r2SCAN+rVV10 gives a (001)-oriented GeTe₃ surface in P4/mmm (remark: perhaps lowered by a distortion) a surface energy of 0.3 J/m2.
DFT (r2SCAN) predicts that a (101̄1)-oriented tantalum phosphide surface in P6̄m2 has a surface energy of 2.4 J/m2.
DFT (PBEsol) gives a (102)-oriented CaAu₂Ga₈ surface in I4/mmm a surface energy of 0.8 J/m2.
r2SCAN+rVV10 predicts that a (331)-oriented thallium hexafluorosilicate surface in Fm3̄m has a surface energy of 0.2 J/m2.
r2SCAN+rVV10 predicts that a (100)-oriented rubidium germanide surface in P4̄3n has a surface energy of 0.3 J/m2.
DFT (r2SCAN) predicts that the (110) surface of Rh2PdSi in Pnma (remark: perhaps lowered by a distortion) has a surface energy of 1.9 J/m2.
DFT (r2SCAN) gives a (103)-oriented TaCoNiB₂ surface in I4̄m2 (nonmagnetic calculation) a surface energy of 3.1 J/m2.
DFT (r2SCAN) predicts that a (131)-oriented V₃N surface in C222₁ has a surface energy of 2.7 J/m2.